dried amorphous SiO2, with strained, exposed Si and 1.4 free OH per nm², reaction O-H* + AlMe3 → O-AlMe2* + CH4 (first ligand exchange), 1.45 nm² cell by HSE06-D3(BJ)//r2SCAN+rVV10 (remark: not checked against measurements; one patch of a glass that a learned potential made) => adsorption energy of the reactant before it reacts (negative values mean binding) -1.07 eV, reaction energy from separated reactants to separated products -2.31 eV, reaction energy excluding product desorption (separated reactants to adsorbed products) -2.41 eV, energy of desorption of the gaseous product 0.11 eV